DFT results

According to r²SCAN, the (001) Ba3AuO4 surface in Pmma, orthorhombic has a surface formation energy of 0.6 J/m^2. According to r²SCANh, Y11Al23Ge2N36 in P1, triclinic has a calculated SOC-corrected band gap of 2.13 eV, a mass density of 4.21 g/cm³ and an energy above the convex hull of competing phases of 117 meV atom⁻¹.